DFT results

Calculations on C8H6N2S6 (P21/c) (at 0.5 GPa) with r2SCAN+D3(BJ) yield a minimum optical phonon frequency ω$_{min}$ at the Γ point (imaginary modes negative) of 27.01 cm⁻¹.
With DFT (PBEsol), we obtain for tetragonal RaAgSH (P4/nmm, no. 129) a minimum optical phonon frequency ω$_{min}$ at the Γ point (imaginary modes negative) of 50.04 cm⁻¹, a direction-averaged optical dielectric constant of 6.478 and an isotropically averaged refractive index n(λ → ∞) of 2.545.
Calculations on orthorhombic KAlO$_{2}$ (biaxial ε$_{∥}$ = -1.6%, (001) plane) with r2SCAN meta-GGA yield a minimum optical phonon frequency ω$_{min}$ at the Γ point (imaginary modes negative) of 37.75 cm⁻¹, a direction-averaged optical dielectric constant of 2.603 and an isotropically averaged refractive index n(λ → ∞) of 1.613. Experiment gives unstrained KAlO2 (Pbca) a refractive index of 1.603 (at 589 nm).
Calculations on orthorhombic BeCd$_{3}$TeS$_{3}$ (Amm2, no. 38) with PET-OMAD-S+D3(BJ) (machine-learned potential) yield a minimum optical phonon frequency ω$_{min}$ at the Γ point (imaginary modes negative) of 40.74 cm⁻¹.